DFT results

RPBE//rev-vdW-DF2 predicts that the reaction (EtCp)* → cyclo[C(CHCH3)CHCHCHCH]* + H* on Rh(211) has a reaction barrier measured from the adsorbed reactant of 0.50 eV.